DFT results

We ran r2SCAN+U on monoclinic Ca2NiRhO6 (space group P21/c) and found that its average electron effective mass is 4.20 mₑ.
When Li6NI2Br (space group I4/m) is calculated with r²SCAN, the average electron effective mass is 0.34 mₑ.
We ran r2SCAN+U+rVV10 on monoclinic KHgCoCl5 (space group C2/c) and found that its average electron effective mass is 0.87 mₑ.
We ran r2SCAN+rVV10 on monoclinic C6H5N2NaO6 (space group C2) and found that its average electron effective mass is 16.00 mₑ.